Sr2Rh2Ge [Fdd2]
functional: r²SCAN
average volume per atom: 23.2 Å³/atom

F22Sr5Zr3 [P21212]
functional: r²SCAN
distance between the nearest zirconium and fluorine atoms: 2.07 Å
distance between the nearest strontium and fluorine atoms: 2.35 Å